{"compound": "Ir(111) with a quarter monolayer of O adsorbed at fcc hollows in a (2×2) pattern", "system": "surface Ir atom (bonded to O and 9 Ir, and to Hf of the adsorbate; 1.3 Å below the adsorbate-free surface's top heavy atom) beside reacted HfI4 (split into HfI3 (on Ir and O) and I (on Ir)), areal coverage of 0.98 per square nanometer", "method": "r2SCAN+rVV10", "remark": "other products may be lower", "iridium–oxygen bond length [Å]": 2.09, "shortest Ir-Ir bond distance [Å]": 2.63, "Ir-Ir bond length (max) [Å]": 2.76, "r(Ir_surf–Hf_ads) [Å]": 2.75}